## a-InGaZnO4 cooled at a rate of 270 × 10¹² K/s, Zn atom (bonded to 4 O; to 5 O without the defect; 1.88 Å from the defect) at an O vacancy (charge 0; the missing O was bonded to 2 In and 2 Zn; nearest metals Zn at 1.5 Å, Zn at 1.9 Å, In at 1.9 Å, In at 2.4 Å and Ga at 3.5 Å)
HSE06 on r2SCAN geometries results
remark: such values missed their lab check; a learned potential made the glass
⁶⁷Zn quadrupolar coupling constant C_Q: 19.3 MHz

## CsCl-type LaAg
RPBE + Boltzmann transport with electron-phonon scattering results
remark: the same calculation in r2SCAN missed its lab check on Hall coefficients for a constant mean free path; the lattice has imaginary phonons at 295 K in one or more functionals; the phonons aren't converged
ordinary R_H at 295 K (low-field limit, negative if electron-like): 2.00 ×10⁻¹⁰ m³/C
lattice-scattering-limited Hall mobility at 295 K: 6.5 cm² V⁻¹ s⁻¹

## first TS of Si-N bond scission by H3PO4 in aqueous solution (Si(OH)3-NHSi(OH)3 cluster model of silicon nitride), 3 further explicit waters, etchant at 1 mol/L, associative path; at this point: Si-O forms
B3LYP-D4/C-PCM results
interatomic distance r(Si-N) for the bond to the departing group: 1.888 Å
imag. freq. (abs. value): 124 cm-1
silicon–oxygen separation along the forming bond: 2.381 Å
angle between the forming bond and the leaving-group bond: 176 °

## the gas-phase dissociative electron attachment e⁻ + VCl2 → VCl⁻ + Cl
B2GP-PLYP-D3(BJ)//ωB97X-D3(BJ) results
remark: not checked against measurements
thermochemical threshold at 0 K: 3.65 eV